With r²SCAN with HSE06 band edges, we obtain for antimony at the germanium position in melilite-type Ba₂ZnGe₂O₇ a classical activation energy for non-radiative capture of a hole by the defect with charge 0 of 0.34 eV.
With r²SCAN+SOC, we obtain for tetragonal FeZn₃ intermetallic [No. 123] an orbital moment per Fe atom (M ∥ c) of 0.052 μB and an orbital magnetic moment of iron with spins along the a axis of 0.058 μB.
With r²SCAN+SOC, we obtain for cubic MoMnRuAl intermetallic [No. 216] an orbital moment per Mn atom (M ∥ c) of 0.019 μB, an orbital moment per Ru atom (M ∥ c) of 0.008 μB, an orbital magnetic moment of manganese with spins along the a axis of 0.021 μB and an orbital magnetic moment of ruthenium with spins along the a axis of 0.004 μB.
With DFT (r2SCAN), we obtain for SrRuSbO6 [P312] a u_rms of Sr along c at 298 K of 0.076 Å, a Sr RMS displacement ⊥ c at 298 K of 0.093 Å, a u_rms of Ru along c at 298 K of 0.080 Å, a Ru RMS displacement ⊥ c at 298 K of 0.060 Å, a u_rms of Sb along c at 298 K of 0.078 Å and a Sb RMS displacement ⊥ c at 298 K of 0.061 Å.
With DFT (r2SCAN), we obtain for tetragonal IrPtGa₂ intermetallic [No. 123] an Ir-site V_zz of 11.6 ×10²¹ V/m², a η_Q(Ir) of 0.00, an Ir NQCC (absolute value) of 229 MHz, an Ir NQR frequency ν_NQR (highest line) of 115 MHz, a Pt-site V_zz of 16.3 ×10²¹ V/m² and a η_Q(Pt) of 0.00.
With hybrid DFT (HSE06), we obtain for the germanium self-interstitial in chalcopyrite BeGeAs₂ a (0/2+) defect level above the top of the valence band of 0.66 eV and a (0/2+) defect level below the bottom of the conduction band of 0.64 eV.
Calculations on Ti2MnCoIr2Ga2 [P-4m2] with r²SCAN+SOC yield an orbital moment per Ti atom (M ∥ c) of -0.010 μB, an orbital moment per Mn atom (M ∥ c) of 0.044 μB, an orbital moment per Co atom (M ∥ c) of 0.032 μB, an orbital magnetic moment of titanium with spins along the a axis of -0.016 μB, an orbital magnetic moment of manganese with spins along the a axis of 0.035 μB and an orbital magnetic moment of cobalt with spins along the a axis of 0.035 μB.
Calculations on Ba8IrAgAu2 [P2/m] with DFT (r2SCAN) yield a single-crystal elastic constant C33 of 27.5 GPa.
Calculations on Si(111) contacted by Ni₃Al with DFT (r2SCAN) yield an interface energy E_int of -0.16 J/m2.
Calculations on monoclinic potassium barium ruthenium oxide K₃Ba₂RuO₆ [No. 12] with r²SCAN+SOC yield a local orbital moment on Ru with [0.32 0 1] as the spin quantisation axis of -0.019 μB and a Ru orbital moment for magnetization along the b axis of -0.019 μB.
Calculations on hole carriers in monoclinic bismuth molybdenum oxide Bi₁₄Mo₅O₃₆ [No. 5] with hybrid DFT (HSE06) (remark: The holes are so heavy that they may hop rather than move in bands, which the calculation assumes) yield a peak τ-scaled power factor σS²/τ at 300 K of 3.6 ×10¹⁰ W/(m K² s) and a peak τ-scaled power factor σS²/τ at 600 K of 4.8 ×10¹⁰ W/(m K² s).
Calculations on tetragonal Mn₂Pd₉Al intermetallic [No. 123] with r²SCAN+SOC yield a MAE density of -0.12 MJ/m³ and a MCA energy of -0.065 meV per magnetic atom.
Calculations on FeNi2Pt [P4/mmm] with DFT (r2SCAN) yield a η_Q(Ni) of 0.05.
With DFT (r2SCAN), we obtain for tetragonal CaIrPdSn₂ intermetallic [No. 129] an Ir-site V_zz of -1.89 ×10²¹ V/m² and a η_Q(Ir) of 0.00.
With r²SCAN+rVV10 with HSE06 band edges, we obtain for CoB(210) (Pnma) on top of Pb₂ZrTiO₆(110) (I4mm) [perovskite (100)] (remark: this method failed a lab check: a barrier's change between two metals on one substrate) an n-type Schottky barrier of 0.93 eV.
With DFT (r2SCAN), we obtain for InAlAs₂(001) contacted by PtSn₂ an interface energy E_int of 0.94 J/m2.